Q: What does r2SCAN give for cubic Y2PdAg intermetallic (Fm-3m)?
A: The net moment is 0.00 μB/atom.

Q: What does r²SCAN+rVV10 give for orthorhombic LaIr intermetallic (Cmcm)?
A: The density is 11.65 g/cm³, the cohesive energy is 6.61 eV/atom and the states at Fermi level is 0.20 per eV per atom.

Q: What does r2SCAN give for monoclinic Mg2P3Cl (C2/c)?
A: The energy of formation is -0.86 eV/atom.

Task: estimate the r2SCAN result for rhombohedral ScCu3ZnIn intermetallic (R3m).
Answer: volume 14.9 Å³/atom

Q: What does r2SCAN give for tetragonal CaPd7Sb (calcium palladium antimonide) (P4/mmm)?
A: The volume is 17.3 Å³/atom.

Task: estimate the r²SCAN ΔSCF with a full core hole result for the +2%-strained surface terminated by HO–Si–NH–Si(O)(O)–OH dimers.
Answer: O 1s shift -0.34 eV and Si 2p shift of the right atom 3.28 eV

Task: estimate the HSE06 result for KCd2Zn2P3 (R-3m).
Answer: calculated band gap 1.06 eV

Task: estimate the r2SCAN result for monoclinic Ni2Sb3P (Pm).
Answer: volume 19.2 Å³/atom

Task: estimate the PBE result for rhombohedral Rb2Rh3Pb5 intermetallic (R-3m).
Answer: density 8.24 g/cm³, cohesive energy 3.46 eV/atom and states at Fermi level 0.55 per eV per atom

Q: What does PBEsol give for AlN: AlN with 2 B and 1 Si added, and 2 Al removed, in charge state +2, structure a2893c?
A: The energy from the start is -2.54 eV.

Q: What does r2SCAN give for HoTcSi (Pnma)?
A: The density is 9.00 g/cm³ and the states at Fermi level is 0.424 per eV per atom.

Q: What does r²SCAN+rVV10 give for Y2O2ICl (P4mm)?
A: The hole self-trapping energy is 0.31 eV and the depth of the self-trapped hole's level is 1.14 eV.